r2SCAN on HSE06 geometries gives substitutional N in diamond (carbon) (defect charge 0, electron spin 1/2, point symmetry close to C_3v) a net spin on all the C atoms of 0.83 electrons and a net spin on all the N atoms of 0.17 electrons.
DD-PBE0 on HSE06 geometries predicts that N at an interstitial site paired with a F substitutional on C in 4H-carborundum (4H polytype, C(h) site, q = +1, S = 1/2, symmetry ~Cs) (remark: a lower, rearranged state exists) has a net spin on all the C atoms of 0.21 electrons, a net spin on all the F atoms of 0.09 electrons, a net spin on all the N atoms of 0.66 electrons and a net spin on all the Si atoms of 0.04 electrons.
PBEsol on HSE06 geometries predicts that Co at an interstitial site paired with substitutional C in diamond cubic elemental silicon (net charge 0, spin state S = 1/2, defect symmetry ~C2v) has a net spin on all the C atoms of -0.01 electrons, a net spin on all the Co atoms of 0.70 electrons and a net spin on all the Si atoms of 0.30 electrons.
hybrid DFT (HSE06) gives a C substitutional on Si in low quartz (silicon(IV) oxide) (+1 charge state, S = 1/2, symmetry close to C1) a net spin on all the C atoms of 0.00 electrons, a net spin on all the O atoms of 1.00 electrons and a net spin on all the Si atoms of 0.00 electrons.